Calculated properties

Calculations on La3Ru (Pnma) with r2SCAN yield a formation enthalpy of -0.25 eV/atom. Calculations on HgCdSiTe4 (P-421m) with r²SCAN+rVV10 yield a density ρ of 5.99 g cm⁻³ and an E_coh per atom of 2.64 eV/atom. Calculations on Au4Tl3 (R-3m) with PBEsol yield a PBEsol (∂P/∂T)_V at 300 K of 4.28 MPa/K. Calculations on Rb2GaBiH2 (Imm2) with r²SCAN+rVV10 yield a net magnetization of 0.00 μB/atom. Calculations on AgCl₅Li₄ (C2/m) with r²SCAN+rVV10 yield an average electron effective mass of 0.60 m₀. With PBEsol, we obtain for B₂C₂La (P4/mbm) a PBEsol (∂P/∂T)_V at 300 K of 2.41 MPa/K and a PBEsol magnitude of the mean linear thermal expansivity at T = 300 K of 5.2 10⁻⁶/K. Calculations on CsAgH2 (P4/mmm) with DD-RSH-CAM with spin-orbit coupling yield a calculated DD-RSH-CAM minimum direct gap minus fundamental gap of 1.04 eV. Calculations on Al₂CaSe₄ (Cccm) with r2SCAN yield a volume per atom of 25.4 A^3/atom. With PBEsol, we obtain for Ir₂RaSi₂ (I4/mmm) a calculated bandgap of 0.00 eV. With r2SCAN, we obtain for NaMnBi (P4/nmm) a formation enthalpy of -0.36 eV/atom. Calculations on GaSbSe (P3m1) with r²SCAN+rVV10 yield a net magnetization of 0.00 μB/atom. Calculations on Br₃Ge₂La₃ (C2/m) with the learned potential PET-MAD, at its own relaxed structure and not DFT's yield a MLIP-relaxed volume of 30.24 A^3/atom, a MLFF-predicted E_form after MLFF relaxation of -1.648 eV/atom and a MLIP energy above competing phases (MLIP-relaxed structures) of 25 meV per atom.